Computed values

Formula & Symmetry & Case & Method & Remark & r2SCAN-calculated critical temperature for superconductivity at a hole doping level of 0.1 per atom [K] & r2SCAN superconducting transition temperature from anisotropic theory with 0.1 holes per atom [K] & e-ph coupling parameter for 0.1 doped holes per atom using the r²SCAN functional & r2SCAN ω_ln for hole doping of 0.1 per atom [meV] \\
\hline
MgGeS2 & P-3m1 & carriers: holes, per-atom: 0.1 & DFT-r2SCAN & the doped crystal may be unstable & 30.4 & 29.7 & 3.06 & 10.3 \\
Se3S & P3121 & carriers: holes, per-atom: 0.1 & DFT-r2SCAN & - & 4.4 & 4.4 & 0.86 & 7.4 \\